amorphous ternary oxide containing gallium and zinc in a mole ratio of 1 to 2, metal atom (of those within 4 Å) whose 1s level changes most at an O vacancy (charge +2); LAK ΔSCF on r2SCAN geometries (remark: not checked against measurements; a learned potential made the glass; without the cell's charged background, about 0.2 eV higher per unit of positive charge; most sites include a lasting rearrangement of the glass); mean Zn 2p core-level binding-energy shift over 25 Zn sites (relative to the Zn mean in the defect-free film): 0.51 eV; Zn 2p XPS binding-energy shift from the element's average in the defect-free film (lowest of 25 sites occupied by Zn): -1.04 eV; maximum ΔEB(Zn 2p) over 25 Zn-occupied sites, referenced to the mean for Zn in the defect-free film: 1.09 eV; mean Zn 2p core-level binding-energy shift over the 14 sites bonded to 3 O (relative to the Zn mean in the defect-free film): 0.72 eV; mean Zn 2p core-level binding-energy shift over the 11 sites bonded to 4 O (relative to the Zn mean in the defect-free film): 0.24 eV
amorphous ternary oxide containing gallium and zinc in a mole ratio of 1 to 5, Zn atom (with a share of the trapped electrons; neighbours O at 1.93, 1.97 and 2.16 Å; nearest metal Zn at 2.38 Å; 1.95 Å from the defect) at an O vacancy (charge 0; the missing O was bonded to 5 Zn; nearest metals Zn at 1.9 Å, Zn at 2.0 Å, Zn at 2.1 Å, Zn at 2.4 Å and Zn at 2.6 Å); LAK ΔSCF on r2SCAN geometries (remark: not checked against measurements; a learned potential made the glass); Zn 2p core-level binding energy shift relative to the Zn average in the defect-free film: -0.08 eV
InGaZnO4 with an amorphous structure, Zn atom (neighbours O at 1.96, 2.08 and 2.12 Å; H at 1.62 Å; nearest metal Zn at 2.88 Å; 1.62 Å from the defect) at an O vacancy with one H 4.0 Å away (charge -1; as H on metal; the missing O was bonded to 1 In, 1 Ga and 1 Zn; the metals nearest to the vacant site are Ga at 1.4 Å, In at 1.7 Å, Zn at 2.2 Å, Zn at 3.3 Å and In at 3.5 Å); LAK ΔSCF on r2SCAN geometries (remark: not checked against measurements; a learned potential made the glass; metals trap two of the electrons, and in HSE06 such forms are almost never as stable as charge +1; without the cell's charged background, about 0.2 eV higher per unit of positive charge); Zn 2p core-level binding energy shift relative to the Zn average in the defect-free film: 0.03 eV
amorphous mixed oxide of indium, gallium and zinc in the atomic proportions 3:1:2, Zn atom (neighbours O at 1.95, 1.96 and 2.03 Å; H at 1.63 Å; nearest metal Ga at 2.90 Å; 1.63 Å from the defect) at an O vacancy holding one H (charge -1; as H on metal; the missing O was bonded to 1 In and 2 Zn; nearest metals Zn at 1.8 Å, Zn at 2.0 Å, In at 2.1 Å, In at 3.3 Å and Ga at 3.4 Å); r2SCAN ΔSCF (remark: not checked against measurements; a learned potential made the glass; it may ionize in a larger cell; metals trap two of the electrons, and in HSE06 such forms are almost never as stable as charge +1; without the cell's charged background, about 0.2 eV higher per unit of positive charge); Zn 2p core-level binding energy shift relative to the Zn average in the defect-free film: 0.46 eV
β-gallium oxide, S substitutional on O next to a Zn substitutional on Ga, charge +1, on the O site with 3 Ga at 1.84 to 1.94 Å and the Ga site with 6 O at 1.94 to 2.07 Å, atom: Zn with 5 O at 1.96 to 2.14 Å and 1 S at 2.65 Å, part of the defect; PBEsol ΔSCF on r2SCAN geometries (remark: such values missed their lab check, which had only other elements); Zn 2p core-level binding energy shift relative to substitutional Zn on the Ga site in charge state -1: 1.11 eV
amorphous ternary oxide containing indium and zinc in a mole ratio of 1 to 2, Zn atom (neighbours O at 1.97, 1.98 and 1.99 Å; H at 1.63 Å; nearest metal Zn at 2.85 Å; 1.63 Å from the defect) at an O vacancy holding one H (charge -1; as H on metal; the missing O was bonded to 5 Zn; nearest metals Zn at 1.8 Å, Zn at 1.9 Å, Zn at 2.1 Å, Zn at 2.2 Å and Zn at 2.3 Å); LAK ΔSCF on r2SCAN geometries (remark: not checked against measurements; a learned potential made the glass; it may ionize in a larger cell; metals trap two of the electrons, and in HSE06 such forms are almost never as stable as charge +1; without the cell's charged background, about 0.2 eV higher per unit of positive charge); Zn 2p core-level binding energy shift relative to the Zn average in the defect-free film: 0.06 eV
amorphous mixed oxide of indium, gallium and zinc in the atomic proportions 2:1:3, Zn atom (with a share of the trapped electrons; neighbours O at 1.91, 2.01 and 2.07 Å; nearest metal In at 2.54 Å; 3.07 Å from the defect) at interstitial H (charge -1; as a hydroxyl; nearest metals Zn at 2.3 Å, Zn at 2.4 Å, Zn at 2.5 Å, Zn at 2.6 Å and In at 2.8 Å); r2SCAN ΔSCF (remark: not checked against measurements; a learned potential made the glass; metals trap two of the electrons, and in HSE06 such forms are almost never as stable as charge +1; includes a lasting rearrangement of the glass; without the cell's charged background, about 0.2 eV higher per unit of positive charge); Zn 2p core-level binding energy shift relative to the Zn average in the defect-free film: -0.04 eV
amorphous Ga-Zn oxide (Ga:Zn = 5:1), Zn atom (with a share of the trapped electrons; neighbours O at 2.02, 2.02 and 2.03 Å; nearest metal Ga at 2.43 Å; 2.66 Å from the defect) at interstitial H (charge -1; as a hydroxyl; nearest metals Ga at 2.3 Å, Ga at 2.4 Å, Ga at 2.6 Å, Zn at 2.7 Å and Ga at 3.1 Å); HSE06 ΔSCF on r2SCAN geometries (remark: not checked against measurements; a learned potential made the glass; metals trap two of the electrons; without the cell's charged background, about 0.2 eV higher per unit of positive charge); Zn 2p core-level binding energy shift relative to the Zn average in the defect-free film: -0.39 eV
amorphous ternary oxide containing indium and zinc in a mole ratio of 1 to 3, Zn atom (with a share of the trapped electrons; neighbours O at 1.95, 2.02 and 2.12 Å; nearest metal Zn at 2.48 Å; 1.62 Å from the defect) at an O vacancy (charge 0; the missing O was bonded to 4 Zn; nearest metals Zn at 1.6 Å, Zn at 1.8 Å, Zn at 1.9 Å, Zn at 2.1 Å and Zn at 3.5 Å); LAK ΔSCF on r2SCAN geometries (remark: not checked against measurements; a learned potential made the glass); Zn 2p core-level binding energy shift relative to the Zn average in the defect-free film: 0.12 eV
amorphous In-Ga-Zn oxide (In:Ga:Zn = 1:1:4), nearest metal to an H on metal at an O vacancy holding one H (charge -1; with two electrons trapped on metals); HSE06 ΔSCF on r2SCAN geometries (remark: not checked against measurements; a learned potential made the glass; without the cell's charged background, about 0.2 eV higher per unit of positive charge; most sites may ionize in a larger cell; some sites include a lasting rearrangement of the glass; most sites are probably less stable than at charge +1); mean core-level binding-energy shift ΔEB of Zn 2p (3 sites bonded to 2 O and 1 H, zero at the Zn average of the defect-free film): 0.35 eV; mean core-level binding-energy shift ΔEB of Zn 2p (12 sites bonded to 3 O and 1 H, zero at the Zn average of the defect-free film): 0.09 eV
amorphous In-Ga-Zn oxide (In:Ga:Zn = 3:1:1), Zn atom (with a share of the trapped electrons; neighbours O at 1.97, 2.00 and 2.04 Å; nearest metal In at 2.56 Å; 4.96 Å from the defect) at interstitial H (charge -1; as a hydroxyl; nearest metals Zn at 2.6 Å, In at 2.9 Å, In at 2.9 Å, Ga at 3.0 Å and In at 3.1 Å); LAK ΔSCF on r2SCAN geometries (remark: not checked against measurements; a learned potential made the glass; it may ionize in a larger cell; metals trap two of the electrons, and in HSE06 such forms are almost never as stable as charge +1; without the cell's charged background, about 0.2 eV higher per unit of positive charge); Zn 2p core-level binding energy shift relative to the Zn average in the defect-free film: -0.17 eV
amorphous ternary oxide containing indium and zinc in a mole ratio of 2 to 1, Zn atom (neighbours O at 1.97, 1.99, 2.05, 2.09 and 2.43 Å; nearest metal In at 2.91 Å; 3.1 Å from the defect) at an O vacancy (charge +2; the missing O was bonded to 2 In and 1 Zn; nearest metals Zn at 1.5 Å, In at 2.1 Å, Zn at 2.7 Å, In at 2.9 Å and Zn at 3.1 Å); LAK ΔSCF on r2SCAN geometries (remark: not checked against measurements; a learned potential made the glass; without the cell's charged background, about 0.2 eV higher per unit of positive charge); Zn 2p core-level binding energy shift relative to the Zn average in the defect-free film: -0.14 eV
amorphous In-Zn oxide (In:Zn = 1:5), Zn atom (neighbours O at 1.96, 2.00 and 2.04 Å; H at 1.59 Å; nearest metal Zn at 2.72 Å; 1.59 Å from the defect) at an O vacancy with one H 3.5 Å away (charge -1; as H on metal; the missing O was bonded to 1 In and 3 Zn; the metals nearest to the vacant site are In at 1.6 Å, Zn at 1.9 Å, Zn at 2.6 Å, Zn at 2.6 Å and Zn at 3.0 Å); HSE06 ΔSCF on r2SCAN geometries (remark: not checked against measurements; a learned potential made the glass; metals trap two of the electrons, and in HSE06 such forms are almost never as stable as charge +1; includes a lasting rearrangement of the glass; without the cell's charged background, about 0.2 eV higher per unit of positive charge); Zn 2p core-level binding energy shift relative to the Zn average in the defect-free film: 0.07 eV
amorphous mixed oxide of indium, gallium and zinc in the atomic proportions 1:3:2, Zn atom (with a share of the trapped electrons; neighbours O at 1.99, 2.03 and 2.18 Å; nearest metal In at 2.72 Å; 1.41 Å from the defect) at an O vacancy (charge 0; the missing O was bonded to 2 In and 2 Zn; nearest metals Zn at 1.4 Å, In at 1.8 Å, Zn at 2.3 Å, In at 3.1 Å and Zn at 3.2 Å); r2SCAN ΔSCF (remark: not checked against measurements; a learned potential made the glass); Zn 2p core-level binding energy shift relative to the Zn average in the defect-free film: 0.23 eV
amorphous ternary oxide containing gallium and zinc in a mole ratio of 1 to 1, Zn atom (neighbours O at 1.97, 2.00 and 2.06 Å; H at 1.58 Å; nearest metal Zn at 2.78 Å; 1.58 Å from the defect) at an O vacancy holding one H (charge +1; as H on metal; the missing O was bonded to 1 Ga and 2 Zn; nearest metals Zn at 1.6 Å, Zn at 1.9 Å, Ga at 2.8 Å, Ga at 3.2 Å and Ga at 3.4 Å); LAK ΔSCF on r2SCAN geometries (remark: not checked against measurements; a learned potential made the glass; includes a lasting rearrangement of the glass; without the cell's charged background, about 0.2 eV higher per unit of positive charge); Zn 2p core-level binding energy shift relative to the Zn average in the defect-free film: 0.35 eV
amorphous mixed oxide of indium, gallium and zinc in the atomic proportions 4:1:1, Zn atom (neighbours O at 1.98, 1.98, 2.03 and 2.05 Å; nearest metal Zn at 3.04 Å; 2.46 Å from the defect) at an O vacancy (charge +2; the missing O was bonded to 3 In and 2 Zn; nearest metals In at 2.3 Å, Zn at 2.5 Å, In at 2.5 Å, Zn at 2.5 Å and In at 2.6 Å); r2SCAN ΔSCF (remark: not checked against measurements; a learned potential made the glass; includes a lasting rearrangement of the glass; without the cell's charged background, about 0.2 eV higher per unit of positive charge); Zn 2p core-level binding energy shift relative to the Zn average in the defect-free film: 0.19 eV
HfO2 on InGaZnO4 (both amorphous), Zn atom (bonded to 4 O at 1.92 to 2.07 Å; 3.6 Å from the defect's centre; 1.2 Å into the amorphous HfO2 from the interface) at an O vacancy (charge +2; 2.4 Å into the amorphous InGaZnO4 from the interface) in a stack; r2SCAN ΔSCF on HSE06 geometries (remark: atoms' shifts narrowly missed their lab check; one small model of the interface; includes a wider rearrangement of the stack; atoms move off their sites; the band offset between the layers probably has the wrong sign); Zn 2p binding energy shift relative to the average inside the defect-free amorphous InGaZnO4: -0.01 eV